DFT results

W(110) (clean surface), reaction [C4H10O3P]H* + Ru(EtCp)2 → [C4H10O3P]Ru(EtCp)* + EtCpH (Ru(EtCp)2 = bis(ethylcyclopentadienyl)ruthenium) at a full inhibitor layer of butylphosphonic acid (bound by BuPO3H2 → PC4H10O3* + ½ H2; 5.4 per nm²), less one molecule per cell,, 1.48 nm² periodic slab, gas held at 10 Pa
functional: transition-state theory on rev-vdW-DF2//r²SCAN+rVV10
remark: not checked against measurements; from a constrained structure, not a true saddle; the final products' energy is unknown; the reference layer relaxed to a lower form; with estimated vibrations
log10 of the net rate per site in s⁻¹, ignoring competing reactions (150 °C): -63.3
log10 of the net rate per site in s⁻¹, ignoring competing reactions (250 °C): -51.6
log10 of the net rate per site in s⁻¹, ignoring competing reactions (350 °C): -43.6

a-TiO₂ with a surface OH coverage of 4.1 per nm², reaction O-H* + Hf(NMe2)4 → O-Hf(NMe2)3* + HNMe2 (Hf(NMe2)4 = tetrakis(dimethylamido)hafnium) at a full inhibitor layer of butanethiol (bound by BuSH + OH* → C4H9S* + H2O; 2.7 per nm²), less one molecule per cell,, 1.46 nm² periodic slab, gas held at 10 Pa
functional: transition-state theory on r²SCAN+rVV10
remark: not checked against measurements; from a constrained structure, not a true saddle; one patch of a glass that a learned potential made; the true top may be higher; with estimated vibrations
log10 of the net rate per site in s⁻¹, ignoring competing reactions (150 °C): 4.1
log10 of the net rate per site in s⁻¹, ignoring competing reactions (250 °C): 4.1
log10 of the net rate per site in s⁻¹, ignoring competing reactions (350 °C): 4.0

Cu(111) (clean surface), reaction MeSO3H → CH3O3S* + H* (by C-H scission; MeSO3H = methanesulfonic acid), 0.88 nm² periodic slab, gas held at 10 Pa
functional: transition-state theory on rev-vdW-DF2//r²SCAN+rVV10
remark: this method missed its lab check on sticking probabilities; assumes that the H is carried off; with estimated vibrations
log10 of the net rate per site in s⁻¹, ignoring competing reactions (150 °C): -10.6
log10 of the net rate per site in s⁻¹, ignoring competing reactions (250 °C): -8.5
log10 of the net rate per site in s⁻¹, ignoring competing reactions (350 °C): -7.1
log10 of the net rate per site in s⁻¹, ignoring competing reactions (450 °C): -6.1

amorphous Si₃N₄ with 4.3×10¹⁴ cm⁻² NH₂ and 4.3×10¹⁴ cm⁻² NH, reaction MoO2Br2 → MoO2Br2* (in which the surface's Si-N bond parts), 1.16 nm² periodic slab, gas held at 10 Pa
functional: transition-state theory on r²SCAN+rVV10
remark: this method missed its lab check on sticking probabilities; its edge-sharing tetrahedra may be unusually reactive; one patch of a glass that a learned potential made; the product can fall back, so it assumes a further step that takes 1 s; the slab has a lower form; with estimated vibrations
log10 of the net rate per site in s⁻¹, ignoring competing reactions (150 °C): -0.3
log10 of the net rate per site in s⁻¹, ignoring competing reactions (250 °C): 1.0
log10 of the net rate per site in s⁻¹, ignoring competing reactions (350 °C): -1.1
log10 of the net rate per site in s⁻¹, ignoring competing reactions (450 °C): -2.8

bare Ru(0001), reaction RuCpEt(CO)2 → C9H9O2Ru* + H* (by C-H scission; RuCpEt(CO)2 = dicarbonyl(cyclopentadienyl)(ethyl)ruthenium) at a full inhibitor layer of acetylacetone (enol) (bound by Hacac → C5H7O2* + ½ H2; 2.5 per nm²), 1.57 nm² cell, gas at 10 Pa
functional: transition-state theory on rev-vdW-DF2//r²SCAN+rVV10
remark: not checked against measurements; assumes that the H is carried off; the inhibitors move aside, over an unknown barrier; with estimated vibrations
log10 of the net rate per site in s⁻¹, ignoring competing reactions (150 °C): -9.3
log10 of the net rate per site in s⁻¹, ignoring competing reactions (250 °C): -8.1
log10 of the net rate per site in s⁻¹, ignoring competing reactions (350 °C): -7.2

methylated a-SiO₂ representing SiOCH, with surface densities of 2.8 nm⁻² for Si-CH₃ and 1.4 nm⁻² for OH, reaction [C2H3O2]* + MoCl5 → Cl* + [C2H3O2]MoCl4 at a full inhibitor layer of acetic acid (bound by AcOH + OH* → C2H3O2* + H2O; 0.7 per nm²), 1.45 nm² periodic slab, gas held at 10 Pa
functional: transition-state theory on HSE06-D3(BJ)//r²SCAN+rVV10
remark: not checked against measurements; from a constrained structure, not a true saddle; one patch of a glass that a learned potential made; the slab may have a lower form; with estimated vibrations
log10 of the net rate per site in s⁻¹, ignoring competing reactions (250 °C): -7.8
log10 of the net rate per site in s⁻¹, ignoring competing reactions (400 °C): -6.3
log10 of the net rate per site in s⁻¹, ignoring competing reactions (550 °C): -5.3

bare TiN(100) slab, reaction [Cl]* + Ru(EtCp)2 → EtCp* + [Cl]Ru(EtCp) (Ru(EtCp)2 = bis(ethylcyclopentadienyl)ruthenium) at a full inhibitor layer of dichlorodimethylsilane (bound by SiMe2Cl2 → SiC2H6Cl* + Cl*; 1.7 per nm²), 1.78 nm² periodic slab, gas held at 10 Pa
functional: transition-state theory on rev-vdW-DF2//r²SCAN+rVV10
remark: not checked against measurements; no saddle was found; the products lie above the transition state; with estimated vibrations
log10 of the net rate per site in s⁻¹, ignoring competing reactions (150 °C): -34.1
log10 of the net rate per site in s⁻¹, ignoring competing reactions (250 °C): -27.1
log10 of the net rate per site in s⁻¹, ignoring competing reactions (350 °C): -22.3

H/Si(110) (1 H on each first-layer Si), reaction B2H6 → B2H5* + H* (opening one of the surface's Si-Si bonds), 1.25 nm² periodic slab, gas held at 10 Pa
functional: transition-state theory on r²SCAN+rVV10
remark: this method missed its lab check on sticking probabilities; with estimated vibrations
log10 of the net rate per site in s⁻¹, ignoring competing reactions (150 °C): -29.4
log10 of the net rate per site in s⁻¹, ignoring competing reactions (250 °C): -23.4
log10 of the net rate per site in s⁻¹, ignoring competing reactions (350 °C): -19.4
log10 of the net rate per site in s⁻¹, ignoring competing reactions (450 °C): -16.4

amorphous Ta2O5 with 4.7 OH per nm², reaction O-H* + Hf(OtBu)4 → O-Hf(OtBu)3* + tBuOH (Hf(OtBu)4 = tetrakis(tert-butoxo)hafnium), 1.27 nm² cell, gas at 10 Pa
functional: transition-state theory on ωB97M-V//r²SCAN+rVV10
remark: r2SCAN+rVV10 missed its lab check on sticking probabilities; a higher saddle may lie on the way; a lower path may exist; crowded by its periodic images; one patch of a glass that a learned potential made; the slab has a lower form
log10 of the net rate per site in s⁻¹, ignoring competing reactions (150 °C): 4.0
log10 of the net rate per site in s⁻¹, ignoring competing reactions (250 °C): 4.0
log10 of the net rate per site in s⁻¹, ignoring competing reactions (350 °C): 4.0
log10 of the net rate per site in s⁻¹, ignoring competing reactions (450 °C): 4.0

a-Al₂O₃ with a surface OH coverage of 7.2 per nm², reaction OH* + PhCOOH → C7H5O2* + H2O (PhCOOH = benzoic acid), 1.11 nm² periodic slab, gas held at 10 Pa
functional: transition-state theory on rev-vdW-DF2//r²SCAN+rVV10
remark: this method missed its lab check on sticking probabilities; a lower path may exist; an unconfirmed saddle; includes a surface proton's move; one patch of a glass that a learned potential made; other bonds change too; the slab has a lower form; with estimated vibrations
log10 of the net rate per site in s⁻¹, ignoring competing reactions (150 °C): 4.4
log10 of the net rate per site in s⁻¹, ignoring competing reactions (250 °C): 4.3
log10 of the net rate per site in s⁻¹, ignoring competing reactions (350 °C): 4.3
log10 of the net rate per site in s⁻¹, ignoring competing reactions (450 °C): 4.2

a-HfO₂ with a surface OH coverage of 6.7 per nm², reaction O-H* + HfCl4 → O-HfCl3* + HCl at a full inhibitor layer of butylamine (bound by BuNH2 + OH* → C4H10N* + H2O; 4.2 per nm²), less one molecule per cell,, 1.19 nm² periodic slab, gas held at 10 Pa
functional: transition-state theory on ωB97M-V//r²SCAN+rVV10
remark: not checked against measurements; an unconfirmed saddle; one patch of a glass that a learned potential made; the separated products may be too high; with estimated vibrations
log10 of the net rate per site in s⁻¹, ignoring competing reactions (150 °C): -0.3
log10 of the net rate per site in s⁻¹, ignoring competing reactions (250 °C): 2.2
log10 of the net rate per site in s⁻¹, ignoring competing reactions (350 °C): 3.7

wurtzite-structure (B4) CoO(0001) with 5.7 bridging OH per nm², standing in for the native oxide of cobalt, reaction OH* + AcOH → OAc* + H2O (AcOH = acetic acid), 1.40 nm² periodic slab, gas held at 10 Pa
functional: transition-state theory on r²SCAN+rVV10
remark: this method missed its lab check on sticking probabilities; an upper limit; no saddle was found; with estimated vibrations
log10 of the net rate per site in s⁻¹, ignoring competing reactions (150 °C): 4.5
log10 of the net rate per site in s⁻¹, ignoring competing reactions (250 °C): 4.5
log10 of the net rate per site in s⁻¹, ignoring competing reactions (350 °C): 4.4
log10 of the net rate per site in s⁻¹, ignoring competing reactions (450 °C): 4.4

Cu₂O(100) with bridging OH at an areal density of 5.6/nm², standing in for copper's native oxide, reaction C4H12NOSi* + H2O → C4H13NOSi + OH* at a full inhibitor layer of bis(dimethylamino)dimethylsilane (bound by SiMe2(NMe2)2 + H* → SiC4H12N* + C2H7N; 1.4 per nm²), 1.43 nm² periodic slab, gas held at 10 Pa
functional: transition-state theory on HSE06-D3(BJ)//r²SCAN+rVV10
remark: r2SCAN+rVV10 missed its lab check on layers' densities and losses; the saddle may be that of another motion
log10 of the net rate per site in s⁻¹, ignoring competing reactions (150 °C): -14.9
log10 of the net rate per site in s⁻¹, ignoring competing reactions (250 °C): -11.7
log10 of the net rate per site in s⁻¹, ignoring competing reactions (350 °C): -9.5
log10 of the net rate per site in s⁻¹, ignoring competing reactions (450 °C): -7.9

Co(0001) (clean surface), reaction WF6 → WF5* + F*, 0.84 nm² periodic slab, gas held at 10 Pa
functional: transition-state theory on rev-vdW-DF2//r²SCAN+rVV10
remark: this method missed its lab check on sticking probabilities; a higher saddle may lie on the way; the product can fall back, so it assumes a further step that takes 1 s
log10 of the net rate per site in s⁻¹, ignoring competing reactions (150 °C): -7.7
log10 of the net rate per site in s⁻¹, ignoring competing reactions (250 °C): -8.7
log10 of the net rate per site in s⁻¹, ignoring competing reactions (350 °C): -9.4
log10 of the net rate per site in s⁻¹, ignoring competing reactions (450 °C): -9.8

bare Mo(110), reaction RuO4 → Ru* + O* + O* + O* + O*, 1.12 nm² cell, gas at 10 Pa
functional: transition-state theory on optB88-vdW//r²SCAN+rVV10
remark: r2SCAN+rVV10 missed its lab check on sticking probabilities
log10 of the net rate per site in s⁻¹, ignoring competing reactions (150 °C): -16.5
log10 of the net rate per site in s⁻¹, ignoring competing reactions (250 °C): -10.7
log10 of the net rate per site in s⁻¹, ignoring competing reactions (350 °C): -6.8
log10 of the net rate per site in s⁻¹, ignoring competing reactions (450 °C): -3.9

bare WC(0001), ending in W, reaction Ru(EtCp)2 → C14H17Ru* + H* (by C-H scission; Ru(EtCp)2 = bis(ethylcyclopentadienyl)ruthenium) at a full inhibitor layer of aniline (bound by aniline → C6H6N* + ½ H2; 3.4 per nm²), less one molecule per cell,, 0.88 nm² periodic slab, gas held at 10 Pa
functional: transition-state theory on rev-vdW-DF2//r²SCAN+rVV10
remark: not checked against measurements; assumes that the H is carried off; crowded by its periodic images; with estimated vibrations
log10 of the net rate per site in s⁻¹, ignoring competing reactions (150 °C): 4.2
log10 of the net rate per site in s⁻¹, ignoring competing reactions (250 °C): 4.1
log10 of the net rate per site in s⁻¹, ignoring competing reactions (350 °C): 4.1

amorphous WO₃ with 4.1 OH/nm² (model of the native oxide on W), reaction [C4H10O3P]* + Ru(tmm)(CO)3 → [C4H10O3P]Ru(tmm)(CO)2* + CO (Ru(tmm)(CO)3 = tricarbonyl(trimethylenemethane)ruthenium) at a full inhibitor layer of butylphosphonic acid (bound by BuPO3H2 + OH* → PC4H10O3* + H2O; 1.4 per nm²), less one molecule per cell,, 1.46 nm² periodic slab, gas held at 10 Pa
functional: transition-state theory on HSE06-D3(BJ)//r²SCAN+rVV10
remark: not checked against measurements; an unconfirmed saddle; one patch of a glass that a learned potential made; with estimated vibrations
log10 of the net rate per site in s⁻¹, ignoring competing reactions (150 °C): -18.8
log10 of the net rate per site in s⁻¹, ignoring competing reactions (250 °C): -15.3
log10 of the net rate per site in s⁻¹, ignoring competing reactions (350 °C): -12.9